{"compound": "ScAl3", "space_group": "#221", "system": "He bound to the Sc vacancy", "method": "PBEsol on rescaled r2SCAN geometries", "remark": "not checked against measurements", "log₁₀ cv for 50% He trapping at 100 °C (cv in vacancies per host atom)": -29.8, "log₁₀ cv for 50% He trapping at 400 °C (cv in vacancies per host atom)": -17.0, "log₁₀ cv for 50% He trapping at 800 °C (cv in vacancies per host atom)": -11.0}
{"compound": "NiSi", "space_group": "#62", "system": "He bound to the Si vacancy", "method": "PBEsol on rescaled r2SCAN geometries", "remark": "not checked against measurements", "log₁₀ cv for 50% He trapping at 100 °C (cv in vacancies per host atom)": -31.7, "log₁₀ cv for 50% He trapping at 400 °C (cv in vacancies per host atom)": -18.0, "log₁₀ cv for 50% He trapping at 800 °C (cv in vacancies per host atom)": -11.6}
{"compound": "Al2Cu", "space_group": "#140", "system": "He bound to the Al vacancy", "method": "RPBE on rescaled r2SCAN geometries", "remark": "not checked against measurements", "log₁₀ cv for 50% He trapping at 100 °C (cv in vacancies per host atom)": -18.1, "log₁₀ cv for 50% He trapping at 400 °C (cv in vacancies per host atom)": -10.3, "log₁₀ cv for 50% He trapping at 800 °C (cv in vacancies per host atom)": -6.7}
{"compound": "TaN", "space_group": "#187", "system": "He bound to the Ta vacancy", "method": "RPBE on rescaled r2SCAN geometries", "remark": "not checked against measurements", "log₁₀ cv for 50% He trapping at 100 °C (cv in vacancies per host atom)": -54.2, "log₁₀ cv for 50% He trapping at 400 °C (cv in vacancies per host atom)": -30.4, "log₁₀ cv for 50% He trapping at 800 °C (cv in vacancies per host atom)": -19.4}